Calculated properties

According to PBEsol, Mg3ZnGe2O8 [P-3m1] has a CBM effective mass of 0.32 m_e. At the PBE+D4 level, a two-dimensional (2D) nanosheet of Cd2In2O5 [P-3m1] (1 layer) shows a VBM depth below vacuum of 7.92 eV. According to LDA, a two-dimensional (2D) nanosheet of boron nitride [P-6m2] (2 layers) has a reciprocal of the direction-averaged inverse hole effective mass of 1.329 m_e. At the rev-vdW-DF2 level, Fe substituting for W (site 2 of 4) in W4SeTe7 [P3m1] (1 in 12) shows a length of lattice vector a of 3.519 Å, a c of 27.70 Å, a mean dopant-site bond length (CN = 6) of 2.569 Å and a relative change in mean atomic volume of -0.247 %.